{"formula": "PdRhCa2", "sg": "P4/mmm", "xc": "r²SCAN", "bare intraband plasma frequency ħω_p [eV]": 5.37, "lowest principal unscreened plasma frequency [eV]": 4.85, "ħω of the lowest plasmon [eV]": 10.18, "−ε′/ε″ (633 nm)": 0.86, "solar-weighted absorptance of an optically thick sample [%]": 34, "luminous transmittance of a 10 nm thick film [%]": 42}
{"formula": "CuPd12Mg3", "sg": "P4/mmm", "xc": "r²SCAN", "bare intraband plasma frequency ħω_p [eV]": 5.20, "lowest principal unscreened plasma frequency [eV]": 5.02, "−ε′/ε″ (633 nm)": 0.56, "solar-weighted absorptance of an optically thick sample [%]": 30, "luminous transmittance of a 10 nm thick film [%]": 27, "hyperbolic window width [eV]": 0.00}
{"formula": "ZnPtMg2Sr", "sg": "I4mm", "xc": "r²SCAN", "bare intraband plasma frequency ħω_p [eV]": 5.14, "ħω of the lowest plasmon [eV]": 10.13, "−ε′/ε″ (633 nm)": 0.90, "solar-weighted absorptance of an optically thick sample [%]": 28, "luminous transmittance of a 10 nm thick film [%]": 38, "hyperbolic window width [eV]": 0.00}
{"formula": "In8Au3Ba3", "sg": "Immm", "xc": "r²SCAN", "bare intraband plasma frequency ħω_p [eV]": 3.16, "lowest principal unscreened plasma frequency [eV]": 3.07, "ħω of the lowest plasmon [eV]": 10.41, "−ε′/ε″ (633 nm)": 0.12, "solar-weighted absorptance of an optically thick sample [%]": 38, "luminous transmittance of a 10 nm thick film [%]": 18}
{"formula": "CaRhBi3", "sg": "Amm2", "xc": "r2SCAN+rVV10", "bare intraband plasma frequency ħω_p [eV]": 3.94, "lowest principal unscreened plasma frequency [eV]": 3.59, "ħω of the lowest plasmon [eV]": 14.41, "−ε′/ε″ (633 nm)": 0.31, "solar-weighted absorptance of an optically thick sample [%]": 40, "luminous transmittance of a 10 nm thick film [%]": 26}
{"formula": "Ni4HfSc2Ge4", "sg": "Immm", "xc": "r²SCAN", "bare intraband plasma frequency ħω_p [eV]": 2.77, "lowest principal unscreened plasma frequency [eV]": 2.30, "ħω of the lowest plasmon [eV]": 17.40, "solar-weighted absorptance of an optically thick sample [%]": 48, "luminous transmittance of a 10 nm thick film [%]": 23, "hyperbolic window width [eV]": 0.00}
{"formula": "Y3IrPt2Zn3", "sg": "P-62m", "xc": "r²SCAN", "bare intraband plasma frequency ħω_p [eV]": 3.49, "lowest principal unscreened plasma frequency [eV]": 3.06, "ħω of the lowest plasmon [eV]": 13.81, "−ε′/ε″ (633 nm)": 0.61, "solar-weighted absorptance of an optically thick sample [%]": 39, "luminous transmittance of a 10 nm thick film [%]": 36}
{"formula": "BiGa4Sb2Te", "sg": "I-42m", "xc": "r2SCAN+rVV10", "bare intraband plasma frequency ħω_p [eV]": 3.49, "lowest principal unscreened plasma frequency [eV]": 3.09, "ħω of the lowest plasmon [eV]": 1.17, "width of the transparency window above the plasmon [eV]": 0.00, "solar-weighted absorptance of an optically thick sample [%]": 59, "luminous transmittance of a 10 nm thick film [%]": 38}